We ran LAK on r²SCAN geometries on the metal atom (of those within 4 Å) whose 1s level changes most at an O vacancy (charge +2) in InGaZnO$_4$ in the amorphous phase (remark: such values missed their lab check; a learned potential made the glass; some sites include a lasting rearrangement of the glass) and found that its size of the quadrupole coupling C_Q of ⁷¹Ga (mean over 11 sites where that is Ga) is 31.6 MHz, its size of the quadrupole coupling C_Q of ⁷¹Ga (lowest of 11 sites where that is Ga) is 10.4 MHz, its size of the quadrupole coupling C_Q of ⁷¹Ga (highest of 11 sites where that is Ga) is 66.2 MHz and its scatter (1σ) of the size of the quadrupole coupling C_Q of ⁷¹Ga (over 11 sites where that is Ga) is 21.2 MHz.